First-principles data

formula	case	functional	shortest non-bonded adsorbate H to surface Ga distance [Å]	largest change in C–H bond distance upon adsorption [Å]
CH4 on an initially clean (110) surface of GaP	adsorbed as the whole molecule, 0.80 per square nanometre	r2SCAN+rVV10	2.59	0.008